Simulation summary

Q: What does r2SCAN+rVV10 give for a neutral strontium vacancy defect in Sr₃RuO₆ [R3̄] (40-atom cell)?
A: The density of states within about 0.4 eV of the Fermi energy is 0.331 states/eV per atom, the spin polarization near the Fermi level is 94.24 %, the net spin magnetization integrated over the cell is 6 μ_B and the maximum atom-resolved spin moment is 1.000 μ_B.

Task: estimate the HSE06 result for the (001) surface of MnAu5Cu6 [Immm] (11.8 Å film).
Answer: calculated VBM–CBM gap 0.00 eV

Task: estimate the MACE-MPA-0 (machine-learned potential) result for Co₄Pt₅Ni₄ [I4/m].
Answer: VRH shear modulus G 89.39 GPa, VRH Young's modulus 236.6 GPa, second-order elastic constant C11 312.0 GPa, second-order elastic constant C12 172.8 GPa, second-order elastic constant C13 186.6 GPa and second-order elastic constant C33 295.8 GPa

Q: What does r²SCAN give for the (001) surface plane of NbGa [I4₁/amd] (4.9 Å film)?
A: The vacuum work function is 3.93 eV.

Q: What does LDA give for a neutral tellurium vacancy defect (site 5 of 6) in HfZrPtTe₆ [P3m1] (36-atom cell, from the pure elements) (remark: doubtful: it includes the strain energy of another functional's geometry)?
A: The formation energy is 1.95 eV.

Task: estimate the LDA result for RbSc₅Se₈ [C2/m] (remark: doubtful: it includes the strain energy of another functional's geometry).
Answer: E_form -1.80 eV/atom

Task: estimate the PBEsol result for oxygen at the nitrogen position (next to 2 Nb and 4 Ti) in Ti₃Nb₂C₂N₃ [I4/mmm] (1 in 15).
Answer: density of states within about 0.4 eV of the Fermi energy 0.385 states/eV per atom

Task: estimate the r2SCAN+SOC result for tungsten at the niobium position (site 1 of 2) in Nb₄ZnAlC₂ [P6̄m2] (1 in 16).
Answer: substitution energy 1.16 eV

Q: What does PET-OMat-S (machine-learned potential) give for Si substituting for As (site 2 of 3) in In8As3Sb5 [Cm] (1 in 9)?
A: The substitution energy is 1.26 eV.

Q: What does HSE06 give for phosphorus at the arsenic position in Sc₈CAs₃S₃ [R3̄m] (1 in 6)?
A: The density of states within about 0.4 eV of the Fermi energy is 0.412 states/eV per atom.

Q: What does r2SCAN+rVV10 give for LuScC₃N₆ [R3]?
A: The hole effective mass (harmonic mean over directions) is 1.079 mₑ.

Q: What does PBEsol+D3 give for Sb substituting for Cd (next to 4 Se) in Cd3Se2Te [P31m] (1 in 18) (remark: doubtful: the moment doesn't fit the electron count, so bands are partly filled on this k-mesh)?
A: The net spin magnetization integrated over the cell is 0.754 μ_B and the maximum atom-resolved spin moment is 0.212 μ_B.